DFT results

According to r2SCAN, Hf-site Au in monoclinic hafnium oxide (space group P2_1/c) (spin state with total moment 1 μB for defect charge 0 and 0 μB for defect charge -1) (remark: one charge is never the lowest (negative U); such barriers missed their lab check, and real ones can be far lower) has a classical barrier for electron capture at charge state 0 (configuration-coordinate diagram) of 1.51 eV. At the DD-r2SCAN level, Ga-site Sb in IGZO (space group P2/m) (cation-ordered cell, M = 1 μB at charge +1, M = 0 μB at charge 0) (remark: one charge is never the lowest (negative U); such barriers missed their lab check, and real ones can be far lower) shows a classical barrier for electron capture at charge state +1 (configuration-coordinate diagram) of 0.00 eV, a non-radiative electron-capture barrier by Marcus theory, starting from charge state +1 of 0.01 eV and a hole capture barrier from Marcus theory (initial charge state 0) of 0.93 eV. According to HISS, Si-site Mg in 4H-silicon carbide (k configuration on the Si sublattice, M(q = +1) = 3 μ_B, M(q = 0) = 2 μ_B) (remark: such barriers missed their lab check, and real ones can be far lower) has a classical hole-capture energy barrier from the crossing of the configuration-coordinate curves, initial charge 0 of 0.01 eV and a hole capture barrier from Marcus theory (initial charge state 0) of 0.01 eV. At the HISS level, Si-site Fe in zinc-blende SiGe (space group F-43m) (ordered compound, not a random alloy, M_tot(q = -1) = 5 μB, M_tot(q = -2) = 4 μB) (remark: such barriers missed their lab check, and real ones can be far lower) shows a classical barrier for electron capture at charge state -1 (configuration-coordinate diagram) of 1.63 eV and a non-radiative electron-capture barrier by Marcus theory, starting from charge state -1 of 1.50 eV. At the r2SCAN level, a pair made of a H interstitial defect and Si-site P in beta-silicon nitride (spin state with total moment 0 μB for defect charge 0 and 1 μB for defect charge -1) (remark: it has rearranged away from the named sites; one charge is never the lowest (negative U); such barriers missed their lab check, and real ones can be far lower) shows a classical hole-capture energy barrier from the crossing of the configuration-coordinate curves, initial charge -1 of 1.08 eV. According to HSE06, Te on a lattice site in silicon (spin state with total moment 0 μB for defect charge +2 and 1 μB for defect charge +1) (remark: from an extrapolated curve; such barriers missed their lab check, and real ones can be far lower) has a classical barrier for electron capture at charge state +2 (configuration-coordinate diagram) of 2.41 eV. According to HSE06, Si-site Zn in alpha-quartz silica (spin state with total moment 0 μB for defect charge 0 and 1 μB for defect charge -1) (remark: a lower electronic state was found; one vibration describes it poorly; such barriers missed their lab check, and real ones can be far lower) has a classical barrier for electron capture at charge state 0 (configuration-coordinate diagram) of 0.01 eV. According to HSE06, Ga-site W in beta-gallium oxide (Ga site type: 6 × O at mean 2.00 Å, spin polarization 2 μB at q = +1 and 3 μB at q = 0) (remark: the carrier changes its orbital on the way; such barriers missed their lab check, and real ones can be far lower) has a classical barrier for electron capture at charge state +1 (configuration-coordinate diagram) of 0.16 eV.